Formula, Space group, System, Method, Remark, Result
"boron-doped amorphous silica (4 B per 15 Si, Si₃₀B₈O₇₂ supercell)", -, "one triplet O2 molecule, at one cell's bottleneck, in a ring of 8 Si, 2 B and 10 O atoms, centred 1.85 Å from the nearest atom of the undisturbed glass, closest contact O to O 2.44 Å", r2SCAN+rVV10, the glass is a bond-switching model; the search can miss sites where the gas takes an electron or reacts, "length of the jump through the saddle point 5.2 Å; Δr_max of the glass atoms (initial to final state of the jump) 0.4 Å; hopping barrier for that one jump from its shallower minimum, using coarser settings 0.48 eV; single-hop migration barrier from the deeper site (coarser settings) 0.69 eV"
Re, P63/mmc, O migration by the interstitial mechanism, r²SCAN, this method missed its lab check on diffusivities; reaching this path from the most stable site may cost more, diffusion barrier along [001] without ZPE correction 1.24 eV; migration energy Em along [001] including zero-point energy 1.20 eV
dissociation of gaseous Y(NCO)₃ into Y(NCO)₂ and NCO, -, -, r2SCAN-D4//ωB97X-D3(BJ), not checked against measurements, 0 K bond dissociation energy 5.18 eV
antipolar orthorhombic (Pbca) HfO2 with Ti on 6.25% of the cation sites, -, "clamped to the polar phase's (111) plane at -2% biaxial strain, in its own lowest orientation, one quasi-random Hf30Ti2O64 cell", LDA, not checked against measurements, shortest cell edge in the pseudocubic setting 4.900 Å; middle pseudocubic lattice parameter 4.952 Å; pseudocubic long-axis length 5.125 Å
reaction NH₂* + O* -> NH* + OH* on silicon-terminated ZrSi₂(021) (axis order c < a < b), -, -, harmonic transition-state theory on r2SCAN+rVV10//rev-vdW-DF2, the same calculation in rev-vdW-DF2 missed its lab check on barriers, "log10 of the forward rate coefficient in s⁻¹ per surface site at 200 °C, for unit coverages of the reactants 3.9; log10 of the forward rate coefficient in s⁻¹ per surface site at 300 °C, for unit coverages of the reactants 5.4; log10 of the forward rate coefficient in s⁻¹ per surface site at 400 °C, for unit coverages of the reactants 6.5; log10 of the reverse rate coefficient in s⁻¹ per surface site at 300 °C, for unit coverages of the reacting species 9.6"
non-crystalline In-Ga oxide of metal composition In:Ga = 1:5, -, "O atom (neighbours Ga at 1.85 Å (which has 4 O), Ga at 1.91 Å (4 O), Ga at 1.96 Å (4 O); 2.23 Å from the defect) at an O vacancy (charge +2; the missing O was bonded to 3 Ga; nearest metals Ga at 1.8 Å, Ga at 2.3 Å, Ga at 2.4 Å, Ga at 2.5 Å and In at 3.5 Å)", LAK ΔSCF on r2SCAN geometries, "not checked against measurements; a learned potential made the glass; without the cell's charged background, about 0.2 eV higher per unit of positive charge", O 1s core-level binding energy shift relative to the O average in the defect-free film 1.17 eV
"CoCp(CO)2 adsorbed on Ge(100)-(2×1), with one OH and one H on each dimer, and every OH on the same side of the row", -, "coverage 0.78 per nm², intact", r2SCAN+rVV10, "at best metastable, as a reacted form is lower in r2SCAN+rVV10", shortest non-bonded adsorbate Co to surface H distance 2.34 Å; largest-magnitude change in Co-C bond length on adsorption (signed) 0.027 Å; maximum change in C–C bond length upon adsorption 0.016 Å
"amorphous Si₂N₂O terminated with 1.7 NH₂, 3.4 OH and 3.4 NH per nm²", -, "surface O atom (bonded to H and Si, and to Al of the adsorbate; donating an H bond to N; 0.9 Å below the adsorbate-free surface's top heavy atom) beside intact adsorbed AlMe3, coverage 0.85 per nm²", PBEsol ΔSCF on r2SCAN+rVV10 geometries, "its lab check passed, but had no case like this; one small patch, and a learned potential made the glass; the surface is metastable, as it has a lower form", "O 1s binding energy (referenced to the vacuum level of the adsorbate-free surface, calibrated to one measured line) 537.63 eV; O 1s binding energy shift relative to the substrate peak 1.29 eV"
diamond cubic Si, Fd-3m, "Zn on Si's site next to interstitial Co, in its lowest form at each charge", HSE06, the spin is unsure, "P_min (q = +1, EF at VBM), lowest principal value of the elastic dipole tensor Pij (P > 0 for expansion) 0.6 eV; intermediate principal component of the defect elastic dipole in charge state +1, Fermi energy at the valence-band maximum, positive for a defect that expands the host 0.6 eV; largest principal value of the elastic dipole tensor in charge state +1 with the Fermi level at the VBM (positive for lattice expansion) 10.5 eV"
"conversion of one Mo(PF₃)₆(g) with 6 (CH₃)₂NNH₂(g) to Mo(s), releasing 12 HCN(g), 6 PH₃(g) and 18 HF(g)", -, -, r2SCAN+rVV10//rev-vdW-DF2, "this method missed its lab check, putting depositions too far uphill", "Gibbs reaction energy at 400 °C, all gases at 1 bar each -0.46 eV"
one Al adatom at the triangular-microfaceted B step of the Ir(111) surface, -, -, transition-state theory on PBEsol with r2SCAN+rVV10's prefactor, the same calculation in r2SCAN+rVV10 missed its lab check on barriers, step-down hop rate per path at 25 °C 1.4e+07 s⁻¹; step-down hop rate per path at 100 °C 1.8e+08 s⁻¹; step-down hop rate per path at 250 °C 3.1e+09 s⁻¹; step-down hop rate per path at 400 °C 1.5e+10 s⁻¹
Rh(CH2CHCH2)2 adsorbed on Rh(111) precovered with 3.8 N per nm², -, 1.57 nm² cell, optB88-vdW//rev-vdW-DF2, the same calculation in rev-vdW-DF2 missed its lab check on clean surfaces; the clean surface was searched harder than the layer; the clean surface's cell may differ in width, ΔΔE_ads vs. clean surface (positive = weaker binding) 0.19 eV